Calculated properties

Compound & Symmetry & System & Functional & Result \\
\hline
Si$_{5}$O$_{25}$P$_{6}$ & R-3, No. 148 & $\mathrm{F_{O}}$ defect, Wyckoff position 18f (0.06, 0.21, 0.96) & r2SCAN with HSE06 band edges & emission width at 300 K (hole capture at charge -1) 0.92 eV \\
MgCdSe2 & P-4m2 & Cd vacancy & r2SCAN+rVV10 with HSE06 band edges & emission width at 300 K (electron capture at charge -1) 0.40 eV \\